DFT results

DFT (LDA) predicts that ordered CaSe$_{0.75}$S$_{0.25}$ (Pm-3m, No. 221) (remark: doubtful: it includes the strain energy of another functional's geometry) has a mixing energy relative to CaS and CaSe in the Fm-3m structure of 11.87 meV per atom.